{"compound": "carborundum (SiC)", "space_group": "#186", "system": "single-layer Shockley stacking fault, (3,1) in Zhdanov's notation, in the (0001) plane, 4H polytype, Zhdanov numbers counted towards the Si face, under 3% compressive strain along the plane's normal, counting the work against that constant stress, repeated every 49 Å", "method": "HSE06 on r²SCAN geometries", "remark": "not checked against measurements", "calculated E_g without the fault [eV]": 3.009}
{"compound": "aluminium nitride (AlN)", "space_group": "#216", "system": "coherent twin interface on the (111) plane, a rotation twin, repeated every 36 Å", "method": "r²SCAN", "remark": "not checked against measurements", "calculated E_g without the fault [eV]": 3.943}